r²SCAN+rVV10 run on isolated slab with 8 metal-atom layers built from bulk non-polar Pbcn ZrO2 in the (101) orientation, Miller indices referred to a 5.0 × 5.6 × 5.2 Å cell, 3 H2O adsorbed per 41 Å² surface cell on each side (remark: this method missed its lab check; the Pbcn crystal isn't quite a minimum; rough, as the bare film leaves this phase) finished: adsorption energy per H2O relative to the bare film (negative if favorable) = -1.203 eV
r²SCAN+rVV10 run on isolated slab with 8 metal-atom layers built from bulk ferroelectric Pca21 Hf0.5Zr0.5O2 in the (011) orientation, polar axis c, Hf and Zr in alternate planes, at +3% biaxial strain, with 1 × (OH⁻ added on the positive face and H⁺ added on the negative face) per 40 Å² cell (remark: not checked against measurements; rough, as the bare film leaves this phase) finished: E(products) − E(reactants) per pair of charges put on the faces when the bare slab takes up H2O = -1.341 eV
PBEsol on r²SCAN+rVV10 geometries run on a free-standing (110) film of 6 cation layers cut from tetragonal (P42/nmc) HfO2, indexed on a 3.6 × 3.6 × 5.2 Å cell, with 2 × (O replaced by NH) on each face per 26 Å² cell (remark: not checked against measurements; it may have no barrier to the lower form; the bare film was held to its symmetry; only metastable) finished: energy of reaction of the bare film with NH3 to release H2O, per O replaced by NH (exothermic if negative) = 0.932 eV